First-principles data

compound  method  Nv*K* for holes (HSE06)  smallest principal hole effective mass (HSE06) [m₀]  largest principal hole effective mass (HSE06) [m₀]  minimum vertical separation between the two highest valence bands near the VBM (HSE06) [eV]  assured hole Fermi surface complexity factor (HSE06)  assured DOS mass md* for holes from HSE06 [m₀]
24R-SiC  HSE06  2.1  1.13  1.72  0.01  2.1  2.08